Task: estimate the DFT (PBEsol) result for Ba3ZrTi2O9 [P4mm] (pressurized to 15 GPa).
Answer: volumetric strain -7.281 %

Q: What does DFT (PBEsol) give for L11 PtCu [R-3m] (at 12 GPa)?
A: The volumetric strain is -4.541 %.

Q: What does DFT (PBE) give for Sn5S2SeTe2 [I4mm] (pressurized to 4.5 GPa)?
A: The volumetric strain is -9.712 %.

Q: What does DFT (r2SCAN) give for Na4MnN2S [P4/mmm] (pressurized to 3 GPa)?
A: The volumetric strain is -4.545 %.

Task: estimate the rev-vdW-DF2 result for WZrS3Se [P3m1] (pressurized to 6 GPa).
Answer: volumetric strain -10.07 %

Task: estimate the rev-vdW-DF2 result for InBN2 [R32] (at 12 GPa).
Answer: volumetric strain -14.04 %

Task: estimate the DFT (PBEsol) result for La2RuAlO6 [P4/mmm] (pressurized to 6 GPa).
Answer: volumetric strain -2.639 %

Task: estimate the rVV10 result for Ge5C7 [P3m1] (pressurized to 1 GPa).
Answer: volumetric strain -0.963 %

Q: What does DFT (r2SCAN) give for LaInN2 [P4/mmm] (pressurized to 12 GPa)?
A: The volumetric strain is -7.304 %.

Task: estimate the DFT (r2SCAN) result for Ba2CuTeSe6 [I4/m] (pressurized to 0.5 GPa).
Answer: volumetric strain -1.150 %

Q: What does DFT (PBEsol) give for Ti2Fe4SnC [P4/mmm] (pressurized to 8 GPa)?
A: The volumetric strain is -3.167 %.

Task: estimate the DFT (PBEsol) result for KLaZr2Se6 [P4/mmm] (pressurized to 6 GPa).
Answer: volumetric strain -7.532 %

Q: What does DFT (PBE) give for FeMn2CSn [P4/mmm] (pressurized to 2 GPa)?
A: The volumetric strain is -1.162 %.

Task: estimate the DFT (PBEsol) result for PbBi2SnO6 [R32] (pressurized to 2.5 GPa).
Answer: volumetric strain -3.071 %

Task: estimate the DFT (PBEsol) result for Rb4PCl [P-6m2] (at 2 GPa).
Answer: volumetric strain -11.45 %

Task: estimate the DFT (PBE) result for Cd3B2Pb3C2 [P-6m2] (pressurized to 12 GPa).
Answer: volumetric strain -12.54 %

Task: estimate the DFT (PBEsol) result for IrCo2Ga3 [P4/mmm] (pressurized to 6 GPa).
Answer: volumetric strain -2.609 %

Task: estimate the DFT (PBEsol) result for LaBiTi2O6 [P4/mmm] (pressurized to 8 GPa).
Answer: volumetric strain -3.807 %

Task: estimate the DFT (PBEsol) result for HfTiO4 [R-3m] (at 15 GPa).
Answer: volumetric strain -4.909 %

Q: What does DFT (r2SCAN) give for Ti3V2N5 [R-3m] (pressurized to 10 GPa)?
A: The volumetric strain is -2.988 %.

Task: estimate the DFT (PBEsol) result for Pd3In2PCl [R3m] (pressurized to 2.5 GPa).
Answer: volumetric strain -2.771 %

Q: What does DFT (PBEsol) give for hcp Cu (pressurized to 9 GPa)?
A: The volumetric strain is -4.740 %.

Q: What does DFT (PBE) give for CdS [P63mc] (pressurized to 3 GPa)?
A: The volumetric strain is -4.887 %.

Q: What does DFT (r2SCAN) give for LaScO3 [P3m1] (pressurized to 4 GPa)?
A: The volumetric strain is -3.037 %.

Task: estimate the DFT (PBEsol) result for ilmenite-type SnMnO3 [R-3] (pressurized to 7.5 GPa).
Answer: volumetric strain -4.421 %

Q: What does DFT (PBEsol) give for In2Al4NSb5 [P3m1] (pressurized to 6 GPa)?
A: The volumetric strain is -9.277 %.

Q: What does DFT (PBEsol) give for Cs4TiSnCl12 [P4/mmm] (pressurized to 1 GPa)?
A: The volumetric strain is -6.569 %.

Task: estimate the DFT (PBEsol) result for Si5C4Sn [R3m] (pressurized to 10 GPa).
Answer: volumetric strain -9.078 %

Q: What does DFT (PBEsol) give for Ti3Co3Ge2Si [P-6] (pressurized to 8 GPa)?
A: The volumetric strain is -3.796 %.

Q: What does DFT (PBEsol) give for Pb2SnSe3 [I4/mmm] (pressurized to 4 GPa)?
A: The volumetric strain is -6.215 %.

Task: estimate the DFT (PBEsol) result for HfTiN2 [P4/mmm] (pressurized to 2.5 GPa).
Answer: volumetric strain -0.843 %

Q: What does DFT (PBE) give for Sn4GeSeTe4 [R3m] (at 1.5 GPa)?
A: The volumetric strain is -4.197 %.